Relaxed structures from a DFT study of the gas-phase abstraction Ta(CH3)3Cl2 + CH3 → Ta(CH2)(CH3)2Cl2 + CH4

They can include metastable forms and fragments. Learned potentials proposed many of the starting structures.

The reactants' complex (4 C, 2 Cl, 12 H and 1 Ta atoms, doublet), relaxed in ωB97X-D3(BJ):
19
pbc="F F F"
Ta -0.13 -0.346 -0.351
C 1.936 -0.553 0.23
H 2.587 0.257 -0.129
H 2.21 -1.479 -0.319
H 2.12 -0.737 1.297
C -1.853 0.717 0.389
H -2.669 0.154 -0.11
H -2.028 0.658 1.473
H -1.913 1.763 0.058
C -0.617 -1.592 -2.022
H -1.421 -1.111 -2.605
H 0.267 -1.674 -2.677
H -0.941 -2.6 -1.724
Cl 0.385 1.381 -1.82
Cl -0.632 -2.03 1.178
C 0.656 1.75 1.717
H 0.425 0.992 2.47
H 1.698 1.921 1.44
H -0.079 2.528 1.506
